Computed values

YLuV2O8 (space group I-4m2) was studied in hybrid DFT (HSE06) (remark: doubtful: it includes the strain energy of another functional's geometry), where its energy of mixing from LuVO4 and YVO4 in the I41/amd structure equals 0.713 meV/atom.